Within r2SCAN+rVV10, CsAg3S2 [P-3m1] is found to have a density of 4.98 g/cc, an energy relative to competing phases of 21 meV per atom and an atomization energy per atom of 3.23 eV per atom.